Simulation summary

Compound; Space group; System; Method; Remark; Result
cerium oxide (CeO2); Fm-3m, no. 225; fluorite structure, uniaxial tension along [110], all other stress components relaxed; r²SCAN; past the first instability in r2SCAN; "[001] lateral strain at a longitudinal tensile strain of 15% -1.3 %; [001] lateral strain at a longitudinal tensile strain of 17.5% -1.4 %; [001] lateral strain at a longitudinal tensile strain of 20% -1.4 %; [001] lateral strain at a longitudinal tensile strain of 22.5% -1.5 %; [001] lateral strain at a longitudinal tensile strain of 25% -1.4 %; [001] lateral strain at a longitudinal tensile strain of 27.5% -1.3 %"
strontium titanium oxide (SrTiO3); Pm-3m, no. 221; cubic perovskite structure, in tension along [100], other stresses relaxed; r²SCAN; in r2SCAN the structure is unstable, or nearly so, even before it's strained; "transverse strain perpendicular to the loading direction and to [010] at 1% tensile strain -0.2 %; transverse strain perpendicular to the loading direction and to [010] at 2.5% tensile strain -0.6 %; transverse strain perpendicular to the loading direction and to [010] at 5% tensile strain -1.1 %; transverse strain perpendicular to the loading direction and to [010] at 7.5% tensile strain -1.5 %; transverse strain perpendicular to the loading direction and to [010] at 10% tensile strain -1.9 %; transverse strain perpendicular to the loading direction and to [010] at 12.5% tensile strain -2.3 %"
MoSi2; I4/mmm; C11b structure, in tension along [001], other stresses relaxed; r²SCAN; -; "transverse strain perpendicular to the loading direction and to [100] at 1% tensile strain -0.2 %; transverse strain perpendicular to the loading direction and to [100] at 2.5% tensile strain -0.4 %; transverse strain perpendicular to the loading direction and to [100] at 5% tensile strain -0.8 %; transverse strain perpendicular to the loading direction and to [100] at 7.5% tensile strain -1.2 %"
Pt-Al compound PtAl2; Fm-3m, no. 225; fluorite structure, uniaxial tension along [110], all other stress components relaxed; r²SCAN; -; "transverse strain perpendicular to the loading direction and to [001] at 1% tensile strain -0.2 %; transverse strain perpendicular to the loading direction and to [001] at 2.5% tensile strain -0.5 %; transverse strain perpendicular to the loading direction and to [001] at 5% tensile strain -1.1 %; transverse strain perpendicular to the loading direction and to [001] at 7.5% tensile strain -1.7 %; transverse strain perpendicular to the loading direction and to [001] at 10% tensile strain -2.2 %; transverse strain perpendicular to the loading direction and to [001] at 12.5% tensile strain -2.5 %"